First-principles data

* amorphous InGaZnO$_4$, O atom (bonded to 1 In and 3 Zn; 3.30 Å from the defect) at interstitial H (charge -1; as a hydroxyl; nearest metals Zn at 2.4 Å, Zn at 2.6 Å, In at 2.8 Å, In at 2.8 Å and In at 2.9 Å): LAK on r2SCAN geometries (remark: such values missed their lab check; a learned potential made the glass; it may ionize in a larger cell; metals trap two of the electrons, and in HSE06 such forms are almost never as stable as charge +1) ¹⁷O quadrupole coupling constant (C_Q) -1.47 MHz